DFT results

* Hf2SiGeO8 (space group I-4m2): MN15 (remark: doubtful: it includes the strain energy of another functional's geometry) alloy formation enthalpy from the I41/amd parent compounds HfSiO4 and HfGeO4 6.796 meV atom⁻¹